Computed values

Mn8Ir [I4/mmm]
functional: HSEsol
remark: not the ground state; doubtful
D(E) averaged from about 0.2 eV below to about 0.2 eV above E_F: 0.844 states/eV per atom

AlLa2Te [R-3m]
functional: LAK
D(E) averaged from about 0.2 eV below to about 0.2 eV above E_F: 0.467 states/eV per atom
average Fermi velocity: 4.696 10⁵ m/s

NiAs-type TiSe [P63/mmc], at 3 GPa
functional: hybrid DFT (HSE06)
D(E) averaged from about 0.2 eV below to about 0.2 eV above E_F: 0.337 states/eV per atom
average Fermi velocity: 3.066 10⁵ m/s

tantalum diphosphide [P6/mmm]
functional: DFT (r2SCAN)
D(E) averaged from about 0.2 eV below to about 0.2 eV above E_F: 0.594 states/eV per atom
average Fermi velocity: 7.482 10⁵ m/s

SnTi2N [P63/mmc], +1% (0001) biaxial strain
functional: AM05
D(E) averaged from about 0.2 eV below to about 0.2 eV above E_F: 0.717 states/eV per atom

Ag4Mo [I4/mmm]
functional: PBEsol+D3(BJ)-ATM
D(E) averaged from about 0.2 eV below to about 0.2 eV above E_F: 0.415 states/eV per atom

Pb2RhHf6 [P-62m]
functional: mTASK
D(E) averaged from about 0.2 eV below to about 0.2 eV above E_F: 0.604 states/eV per atom

PtRhSr2Si2 [P-4m2], keeping the Sr2RhCoSi2 lattice
functional: AM05
D(E) averaged from about 0.2 eV below to about 0.2 eV above E_F: 0.364 states/eV per atom